Simulation summary

Q: What does HSE06 give for Cs₂CrI₂Cl₂ in Cmce?
A: The calculated smallest direct gap is 3.32 eV and the calculated energy gap including spin-orbit interaction is 3.31 eV.

Task: estimate the HSE06 result for Na6MnI2Br6 in Fm-3m.
Answer: calculated smallest direct gap 4.78 eV and calculated energy gap including spin-orbit interaction 4.76 eV

Task: estimate the HSE06 result for K₂ZnBr₃Cl in P2₁/m.
Answer: calculated smallest direct gap 5.08 eV and calculated energy gap including spin-orbit interaction 5.02 eV

Task: estimate the HSE06 result for PmAlH₆ in R3̄m (remark: 4f levels left out).
Answer: calculated smallest direct gap 3.77 eV

Q: What does HSE06 give for RbCeNiF₆ in P3̄1c?
A: The calculated smallest direct gap is 4.29 eV.

Q: What does r2SCAN give for BaPt₄P₆ in C2/c?
A: The calculated smallest direct gap is 0.88 eV and the calculated energy gap including spin-orbit interaction is 0.75 eV.

Q: What does HSE06 give for Tl₃DyBi₂Se₆ in C2/m (remark: 4f levels left out)?
A: The calculated smallest direct gap is 1.62 eV.

Task: estimate the HSE06 result for Na2PtS3 in C2/m.
Answer: calculated smallest direct gap 2.31 eV, calculated energy gap including spin-orbit interaction 2.07 eV and calculated minimum vertical band gap in the presence of SOC 2.33 eV

Q: What does r²SCAN+U give for FeTi3(PO4)6 in R3?
A: The calculated smallest direct gap is 0.12 eV.

Task: estimate the r2SCAN result for NaLi₃Pa₄O₁₂ in Im3̄.
Answer: calculated smallest direct gap 3.49 eV and calculated energy gap including spin-orbit interaction 2.97 eV

Q: What does r²SCAN+U give for VH₂P₃O₁₀ in P2₁/c?
A: The calculated smallest direct gap is 1.67 eV.

Q: What does HSE06 give for CrSn₂V₃(PO₄)₆ in P1?
A: The calculated smallest direct gap is 1.49 eV and the calculated energy gap including spin-orbit interaction is 1.49 eV.